product complex for the gas-phase ligand-exchange reaction SnCl<sub>2</sub> + Al(CH<sub>3</sub>)<sub>3</sub> → Sn(CH<sub>3</sub>)Cl + Al(CH<sub>3</sub>)<sub>2</sub>Cl, singlet by PW6B95-D3(BJ)//ωB97X-D3(BJ) (remark: not checked against measurements) → H − H(separated reactants) at 298 K -138.4 kJ/mol
an intermediate of the gas-phase ligand exchange Ru(Me-amd)2(CO)2 + BH3 → RuH(Me-amd)(CO)2 + BH2N(C(CH3)(NCH3))(CH3), singlet, with both the old and the new bonds; Me-amd: N,N'-dimethylacetamidinate by r²SCAN-D4//ωB97X-D3(BJ) (remark: not checked against measurements) → H − H(separated reactants) at 298 K -198.5 kJ/mol
entrance-channel complex of the gas-phase MoO<sub>2</sub>Br<sub>2</sub> + HCOOH → MoO<sub>2</sub>(HCOO)Br + HBr protolysis, singlet by r²SCAN-D4//ωB97X-D3(BJ) (remark: not checked against measurements) → H − H(separated reactants) at 298 K -47.0 kJ/mol
the reactant complex of the gas-phase abstraction Ir(acac)(CO)2 + OH → Ir(CH3C(O)CHC(CH2)O)(CO)2 + H2O, doublet; acac: acetylacetonate by ωB97M-V//ωB97X-D3(BJ) (remark: not checked against measurements) → H − H(separated reactants) at 298 K -103.7 kJ/mol
an intermediate of the gas-phase ligand exchange TaBr5 + AlH(CH3)2 → TaHBr4 + Al(CH3)2Br, singlet, with both the old and the new bonds by PBE0-D3(BJ)//ωB97X-D3(BJ) (remark: not checked against measurements) → H − H(separated reactants) at 298 K -143.2 kJ/mol
pre-reaction complex of the gas-phase ligand exchange RhCl(PF3)2 + Al(CH3)3 → Rh(CH3)(PF3)2 + Al(CH3)2Cl, singlet by PBE0-D3(BJ)//ωB97X-D3(BJ) (remark: not checked against measurements) → H − H(separated reactants) at 298 K -138.7 kJ/mol
the product complex of the gas-phase silylation NbI5 + Si2H6 → Nb(SiH3)I4 + SiH3I, singlet by r²SCAN-D4//ωB97X-D3(BJ) (remark: not checked against measurements) → H − H(separated reactants) at 298 K 13.4 kJ/mol
product complex of the gas-phase protolysis Ni(CH2CHCH2)Cp + HCl → Ni(CH2CHCH2)Cl + CpH, singlet by ωB97M-V//ωB97X-D3(BJ) (remark: not checked against measurements) → H − H(separated reactants) at 298 K -39.3 kJ/mol
the product complex of the gas-phase abstraction ReF6 + H → ReF5 + HF, triplet by PW6B95-D3(BJ)//ωB97X-D3(BJ) (ωB97X-V for some structures) (remark: not checked against measurements; strong spin-orbit coupling is left out) → H − H(separated reactants) at 298 K -234.7 kJ/mol
reactant complex of the gas-phase reaction HfCpCl3 + Si(OOH)(OSiH3)3 → Hf(OOSi(OSiH3)3)CpCl2 + HCl, singlet; second reactant: a molecular model of a hydroperoxide; surface modeled: silica by ωB97M-V//ωB97X-D3(BJ) (remark: not checked against measurements) → H − H(separated reactants) at 298 K -60.2 kJ/mol
product complex for the gas-phase ligand-exchange reaction RhCl3 + AlH(CH3)2 → RhHCl2 + Al(CH3)2Cl, singlet by ωB97M-V//ωB97X-D3(BJ) (remark: not checked against measurements; a ground state's spin is unsure) → H − H(separated reactants) at 298 K -413.5 kJ/mol
pre-reaction complex of the gas-phase oxidative addition RuCl2(CO)2 + NH3 → RuH(NH2)Cl2(CO)2, singlet by r²SCAN-D4//ωB97X-D3(BJ) (remark: not checked against measurements) → H − H(separated reactants) at 298 K -144.9 kJ/mol
reactant complex (RC) for the ligand-exchange reaction Rh(CH<sub>2</sub>CHCH<sub>2</sub>)<sub>3</sub> + AlH<sub>3</sub> → RhH(CH<sub>2</sub>CHCH<sub>2</sub>)<sub>2</sub> + AlH<sub>2</sub>(CH<sub>2</sub>CHCH<sub>2</sub>) in the gas phase, singlet by PW6B95-D3(BJ)//ωB97X-D3(BJ) (remark: not checked against measurements) → H − H(separated reactants) at 298 K -75.1 kJ/mol
ligand-transfer intermediate in the gas-phase reaction InCl<sub>3</sub> + AlH<sub>3</sub> → InHCl<sub>2</sub> + AlH<sub>2</sub>Cl, singlet, with both the old and the new bonds by PW6B95-D3(BJ)//ωB97X-D3(BJ) (remark: not checked against measurements) → H − H(separated reactants) at 298 K -138.0 kJ/mol
an intermediate of the gas-phase reaction Hf(CH3O)3Cp + HOSiH2OSiH2OH → Hf(OSiH2OSiH2OH)(CH3O)2Cp + CH3OH, singlet, whose only reacting bonds are the old Hf-O and the old H-O and the new Hf-O and the new H-O, off the path; path: direct proton transfer from the second OH; second reactant: a molecular model of a pair of neighbouring silanols; surface modeled: silica by PBE0-D3(BJ)//ωB97X-D3(BJ) (remark: not checked against measurements) → H − H(separated reactants) at 298 K -88.0 kJ/mol
reactant complex of the gas-phase oxidative addition Ru(tmm)(CO)2 + CH3CH2I → Ru(C2H5)(tmm)I(CO)2, singlet; tmm: trimethylenemethane by PW6B95-D3(BJ)//ωB97X-D3(BJ) (remark: not checked against measurements) → H − H(separated reactants) at 298 K -98.0 kJ/mol
the product complex of the gas-phase ligand exchange Ga(CH3)3 + AlCl3 → Ga(CH3)2Cl + Al(CH3)Cl2, singlet by ωB97M-V//ωB97X-D3(BJ) (remark: not checked against measurements) → H − H(separated reactants) at 298 K -138.8 kJ/mol
an intermediate of the gas-phase protolysis TaBr5 + N2H4 → Ta(NH2NH)Br4 + HBr, singlet, whose only reacting bonds are the old H-N and the new Ta-N by r²SCAN-D4//ωB97X-D3(BJ) (remark: not checked against measurements) → H − H(separated reactants) at 298 K -57.1 kJ/mol
MoHCl<sub>4</sub>···SiCl(NH<sub>2</sub>)<sub>3</sub> product complex formed from MoCl<sub>5</sub> and SiH(NH<sub>2</sub>)<sub>3</sub> in the gas phase, doublet; second reactant: a molecular model of a hydride on nitride; surface modeled: silicon nitride by PBE0-D3(BJ)//ωB97X-D3(BJ) (remark: not checked against measurements) → H − H(separated reactants) at 298 K -147.1 kJ/mol
product complex for the gas-phase protonolysis reaction RhCl3 + HI → RhCl2I + HCl, singlet by PBE0-D3(BJ)//ωB97X-D3(BJ) (remark: not checked against measurements; a ground state's spin is unsure) → H − H(separated reactants) at 298 K -104.2 kJ/mol
reactant complex of the gas-phase reaction HfCpCl3 + SiH3NHSiH3 → Hf(N(SiH3)2)Cl3 + CpH, singlet; second reactant: a molecular model of an imide bridge; surface modeled: silicon nitride by PBE0-D3(BJ)//ωB97X-D3(BJ) (remark: not checked against measurements) → H − H(separated reactants) at 298 K -32.2 kJ/mol
product complex for the gas-phase ligand-exchange reaction IrCl(CO)<sub>3</sub> + Zn(C<sub>2</sub>H<sub>5</sub>)<sub>2</sub> → Ir(C<sub>2</sub>H<sub>5</sub>)(CO)<sub>3</sub> + Zn(C<sub>2</sub>H<sub>5</sub>)Cl, singlet by r²SCAN-D4//ωB97X-D3(BJ) (remark: not checked against measurements) → H − H(separated reactants) at 298 K -111.0 kJ/mol
the product complex of the gas-phase oxygen transfer RhCl(PF3) + N2O → RhOCl(PF3) + N2, triplet by ωB97M-V//ωB97X-D3(BJ) (remark: not checked against measurements) → H − H(separated reactants) at 298 K -185.0 kJ/mol
an intermediate of the gas-phase ligand exchange BBr3 + BH3 → BHBr2 + BH2Br, singlet, with both the old and the new bonds by ωB97M-V//ωB97X-D3(BJ) (remark: not checked against measurements) → H − H(separated reactants) at 298 K -50.7 kJ/mol